Computed values

MnInSn [P4/mbm]; GGA-PBEsol; D_calc 8.330 g/cc; average nearest-neighbour interatomic distance 2.706 Å; a-axis length 6.520 Å; lattice parameter c 5.411 Å; avg. distance from Mn to its 10 NNs 2.749 Å
AlGa3S4F4 [P3m1]; HSE06+D3; D_calc 3.137 g/cc; average nearest-neighbour interatomic distance 1.915 Å; a-axis length 7.262 Å; lattice parameter c 5.104 Å; average distance from Ga to the nearest atom 1.760 Å; average distance from Al to the nearest atom 1.650 Å
Ti7Fe6 [R-3m]; GGA-PBEsol; D_calc 6.473 g/cc; average nearest-neighbour interatomic distance 2.482 Å; a-axis length 4.807 Å; lattice parameter c 25.77 Å; avg. distance from Fe to its 12 NNs 2.599 Å
Pt4TiSi3 [Cmm2]; r²SCAN; D_calc 12.65 g/cc; average nearest-neighbour interatomic distance 2.510 Å; lattice parameter c 5.127 Å
monoclinic Pt₁₀CuAg [Cm]; r²SCAN; D_calc 19.23 g/cc; average nearest-neighbour interatomic distance 2.714 Å; a-axis length 5.455 Å; lattice parameter b 9.346 Å; lattice parameter c 7.319 Å; angle β between the conventional lattice vectors a and c 100.8 deg
orthorhombic Ni₂Pd₂Cu [Cmcm]; GGA-PBEsol; D_calc 10.57 g/cc; average nearest-neighbour interatomic distance 2.571 Å; a-axis length 3.682 Å; lattice parameter b 18.47 Å; lattice parameter c 3.638 Å; avg. distance from Pd to its 12 NNs 2.601 Å
orthorhombic Y₄Al₃Zn₃ [Amm2]; r²SCAN; D_calc 4.792 g/cc; average nearest-neighbour interatomic distance 2.788 Å; a-axis length 4.422 Å; lattice parameter b 3.671 Å; lattice parameter c 27.01 Å; avg. distance from Al to its 2 NNs 2.584 Å
tetragonal Ti₆Fe₂CoIr₃ [I4mm]; r²SCAN; D_calc 10.13 g/cc; average nearest-neighbour interatomic distance 2.606 Å; a-axis length 4.286 Å; lattice parameter c 18.47 Å; avg. distance from Ir to its 13 NNs 2.814 Å; avg. distance from Co to its 13 NNs 2.794 Å
Mg4Hg4SeSTe6 [Cm]; r²SCAN; D_calc 5.663 g/cc; average nearest-neighbour interatomic distance 2.706 Å; a-axis length 30.39 Å; lattice parameter b 4.531 Å; lattice parameter c 7.827 Å; angle β between the conventional lattice vectors a and c 104.9 deg
monoclinic Zr₈SnSi₃Ge₄ [Cm]; r²SCAN; D_calc 6.725 g/cc; average nearest-neighbour interatomic distance 2.670 Å; a-axis length 10.84 Å; lattice parameter b 7.825 Å; lattice parameter c 8.937 Å; angle β between the conventional lattice vectors a and c 127.1 deg
monoclinic SrLaF₅ [C2/c]; r²SCAN; D_calc 5.072 g/cc; average nearest-neighbour interatomic distance 2.422 Å; a-axis length 4.395 Å; lattice parameter b 16.29 Å; lattice parameter c 5.887 Å; angle β between the conventional lattice vectors a and c 92.66 deg
orthorhombic KTlInF₇ [Amm2]; HSE; D_calc 5.110 g/cc; average nearest-neighbour interatomic distance 2.223 Å; a-axis length 4.234 Å; lattice parameter b 6.806 Å; lattice parameter c 11.08 Å; avg. distance from Tl to its 7 NNs 2.201 Å